Calculated properties

PET-OMAD-S (machine-learned potential) run on GaAs (R-3m, no. 166), (0001) surface plane, 6.7 Å thick film finished: surface energy = 0.77 J/m²; vs measured: GaAs (zinc-blende, F-43m): surface energy 0.86 J/m² ((110) face)
SevenNet-l3i5 (machine-learned potential) run on Hf2NbN3 (Immm, no. 71), (001) surface plane, 14.2 Å thick film finished: surface energy = 2.25 J/m²
CHGNet 0.3.0 (machine-learned potential) run on Ga2NP (P3m1), (11-20) surface, 3.6 Å film finished: surface energy = 0.25 J/m²
GGA-PBEsol run on CdSnS3 (R-3, no. 148), (11-20) surface plane, 9.9 Å thick film (remark: doubtful: it includes the strain energy of another functional's geometry) finished: surface energy = 0.44 J/m²